Computed values

Q: What does r2SCAN0 give for ordered Ga₀.₁₂₅Al₀.₈₇₅P in P3m1?
A: The calculated electronic band gap is 3.35 eV.

Task: estimate the r2SCAN result for CsNaHgS₂ in I4̄m2.
Answer: formation enthalpy -0.98 eV/atom

Q: What does PET-OMat-S (machine-learned potential) give for V₄N₃ in I4/mmm?
A: The lowest optical phonon frequency at Γ (imaginary shown as negative) is 166.6 cm⁻¹.

Task: estimate the optB88-vdW result for HfZrS₂Se₂ in Cm.
Answer: lowest optical phonon frequency at Γ (imaginary shown as negative) 57.92 cm⁻¹

Q: What does r2SCAN give for SrYScTe₄ in P2/m?
A: The effective mass of electrons is 0.41 m_e.

Q: What does PBEsol give for AcZn2PN4 in I-42m (remark: without LO-TO splitting)?
A: The highest optical phonon frequency at Γ is 843 cm⁻¹.

Q: What does HSE06 give for Rb₂MnF₄ in I4/mmm (remark: not the ground state)?
A: The calculated electronic band gap is 3.98 eV.

Task: estimate the PBEsol result for Rb₄AuI₂Cl in P2/m (with the lattice vectors of Cs₄AuI₂Cl).
Answer: calculated smallest direct gap 3.368 eV